When the (1 0 0) facet of Fe<sub>6</sub>Mn in C2/m, No. 12 (8.9 Å thick) is calculated with DFT-PBEsol, the work function is 3.92 eV. When the (010) surface of SnSi3CGe3 in Cm (11.4 Å film) is calculated with DFT-r2SCAN, the work function is 4.39 eV. We ran r2SCAN+rVV10 on the (0 0 1) facet of C49 titanium disilicide (3.6 Å thick) and found that its work function is 4.44 eV. Experimentally, TiSi2 (Fddd) has a work function of 3.95 eV. We ran DFT-PBE on the (11-20) facet of copper gallium telluride in R-3m, No. 166 (6.1 Å thick) and found that its work function is 4.65 eV. When the (010) surface of PtPdGeSi in Pmc21 (18.5 Å film) is calculated with DFT (LDA), the work function is 5.01 eV. When the (10-11) facet of SnSb<sub>2</sub>S<sub>2</sub>Te<sub>2</sub> in R-3m, No. 166 (3.5 Å thick) is calculated with DFT-PBEsol, the work function is 4.61 eV. We ran DFT-PBE on the (001) surface of rock-salt HfN in Fm-3m (11.3 Å film) and found that its work function is 2.25 eV. When HfN (Fm-3m) is measured, the work function is 3.7 eV. When a (110)-cut slab of FeNi (film thickness ~9 Å, {100}-oriented with respect to the parent cubic axes, Mn in place of the outermost Fe) is calculated with DFT-PBEsol, the work function is 4.46 eV. We ran DFT-PBE on a (10-10)-cut slab of GaTa<sub>2</sub>C (roughly 8 angstroms thick, using the ordered phase's crystallographic axes, outermost gallium atoms replaced by lithium) and found that its work function is 2.92 eV. When a two-dimensional crystal of IrAsI in P3m1, No. 156 (3L) is calculated with PBE+D3(BJ) (remark: doubtful), the work function is 4.35 eV. We ran DFT-r2SCAN on the (0 0 1) facet of epsilon-iron monosilicide (4.4 Å thick) (remark: doubtful) and found that its work function is 4.70 eV. When the (010) surface of HfWO4 in Pmmm (10.3 Å film) is calculated with WC, the work function is 3.25 eV. When a (111)-cut slab of Cu<sub>3</sub>Al (≈8 Å thick, Al → Sb substitution at the outermost Al sites) is calculated with optB88-vdW (remark: doubtful), the work function is 4.65 eV. We ran DFT-PBEsol on the (1 0 0) facet of FeSeS in Pmn2<sub>1</sub>, No. 31 (3.5 Å thick) (remark: doubtful) and found that its work function is 5.16 eV. We ran PW91 on the (0 0 1) facet of FeB-type hafnium monosilicide (13.0 Å thick) and found that its work function is 4.08 eV. When the (11-20) facet of Al<sub>3</sub>PtIr in P3m1, No. 156 (8.4 Å thick) is calculated with WC, the work function is 4.86 eV. We ran DFT-r2SCAN on the (0 1 0) facet of Ni<sub>3</sub>Te<sub>2</sub> in P2<sub>1</sub>/m, No. 11 (7.6 Å thick) and found that its work function is 4.78 eV. When a sheet of ZrSnS2Se2 in Pm (1 layer) is calculated with DFT (LDA) (remark: doubtful), the work function is 6.29 eV. When the (010) surface of NbSn2 in Fddd (4.9 Å film) is calculated with DFT-PBEsol, the work function is 4.06 eV. When the (0 0 1) facet of B31 nickel monosilicide (5.6 Å thick) is calculated with DFT-PBE, the work function is 4.34 eV. Experimentally, NiSi (Pnma) has a work function of 4.82 eV. When the (110) surface of fluorite-type CoSi2 in Fm-3m (5.6 Å film) is calculated with DFT (LDA), the work function is 5.12 eV. In the lab, CoSi2 (Fm-3m) shows a work function of 4.62 eV (polycrystal). We ran DFT-PBE on the (10-10) facet of indium phosphide in P6<sub>3</sub>/mmc, No. 194 (13.4 Å thick) and found that its work function is 5.28 eV. In experiments on InP (F-43m), the work function is 4.8 eV. When the (1 1 0) facet of NiPtMnFe<sub>3</sub> in P4mm, No. 99 (7.2 Å thick) is calculated with DFT (LDA) (remark: doubtful), the work function is 4.70 eV. We ran DFT-PBE on the (1 0 0) facet of ordered Hf<sub>0.75</sub>Zr<sub>0.25</sub>N in Imm2, No. 44 (4.8 Å thick) and found that its work function is 3.74 eV. When the (0001) facet of hexagonal chromium disilicide (8.5 Å thick) is calculated with DFT-r2SCAN (remark: doubtful), the work function is 4.21 eV. Experimentally, CrSi2 (C40, P6222) has a work function of 3.9 eV. When the (0 0 1) facet of FeB-type titanium monosilicide in Pnma, No. 62 (5.0 Å thick) is calculated with AM05, the work function is 4.04 eV. We ran rVV10 on the (010) surface of PtNiSi2 in Pmc21 (17.6 Å film) and found that its work function is 4.89 eV. When a (001)-cut slab of yttrium antimonide (≈9 Å thick, Y → Sc substitution at the outermost Y sites) is calculated with DFT-HSE06 (remark: doubtful: this k-mesh is coarse for a metal), the work function is 4.32 eV. When the (1 0 0) facet of yttrium nickel borocarbide in I4/mmm, No. 139 (7.1 Å thick) is calculated with PBE+rVV10L, the work function is 4.17 eV. We ran DFT-PBEsol on the (1 0 0) facet of AlNb<sub>2</sub>N<sub>3</sub> in C2/m, No. 12 (14.0 Å thick) and found that its work function is 3.73 eV. We ran DFT-PBE on the (11-20) facet of manganese bismuth in P6<sub>3</sub>/mmc, No. 194 (4.3 Å thick) and found that its work function is 4.18 eV. When the (11-20) facet of EuGe2-type calcium disilicide in P-3m1, No. 164 (7.8 Å thick) is calculated with PBE+D4, the work function is 4.06 eV.